Computed values

[binary-encounter-Bethe (BEB) theory on Hartree-Fock orbitals with an ωB97M-V threshold] gaseous MgCl(SH), name: chloro(sulfanyl)magnesium (remark: not checked against measurements): electron-impact ionization rate coefficient (Maxwellian electrons, kT = 2 eV) = 3.3e-16 m³/s, electron-impact ionization rate coefficient (Maxwellian electrons, kT = 3 eV) = 2.7e-15 m³/s, electron-impact ionization rate coefficient (Maxwellian electrons, kT = 5 eV) = 1.7e-14 m³/s, electron-impact ionization rate coefficient (Maxwellian electrons, kT = 10 eV) = 8.1e-14 m³/s
[binary-encounter-Bethe (BEB) theory on Hartree-Fock orbitals with an ωB97M-V threshold] gaseous GaMeBr, name: bromo(methyl)gallium (remark: not checked against measurements): electron-impact ionization rate coefficient (Maxwellian electrons, kT = 2 eV) = 4.8e-16 m³/s, electron-impact ionization rate coefficient (Maxwellian electrons, kT = 3 eV) = 3.2e-15 m³/s, electron-impact ionization rate coefficient (Maxwellian electrons, kT = 5 eV) = 1.8e-14 m³/s, electron-impact ionization rate coefficient (Maxwellian electrons, kT = 10 eV) = 8.2e-14 m³/s
[binary-encounter-Bethe (BEB) theory on Hartree-Fock orbitals with an ωB97M-V threshold] gaseous AlH2(NEtMe), name: (ethylmethylamido)dihydridoaluminium (remark: not checked against measurements): electron-impact ionization rate coefficient (Maxwellian electrons, kT = 2 eV) = 4.3e-16 m³/s, electron-impact ionization rate coefficient (Maxwellian electrons, kT = 3 eV) = 3.1e-15 m³/s, electron-impact ionization rate coefficient (Maxwellian electrons, kT = 5 eV) = 1.9e-14 m³/s, electron-impact ionization rate coefficient (Maxwellian electrons, kT = 10 eV) = 9.9e-14 m³/s
[binary-encounter-Bethe (BEB) theory on Hartree-Fock orbitals with an ωB97M-V threshold] gaseous WCl5(NHMe2), name: pentachloro(dimethylamine)tungsten (remark: not checked against measurements; its ionization threshold is unsure; Hartree-Fock's electronic state may differ from DFT's): electron-impact ionization rate coefficient (Maxwellian electrons, kT = 2 eV) = 4.4e-16 m³/s, electron-impact ionization rate coefficient (Maxwellian electrons, kT = 3 eV) = 4.1e-15 m³/s, electron-impact ionization rate coefficient (Maxwellian electrons, kT = 5 eV) = 3e-14 m³/s, electron-impact ionization rate coefficient (Maxwellian electrons, kT = 10 eV) = 1.7e-13 m³/s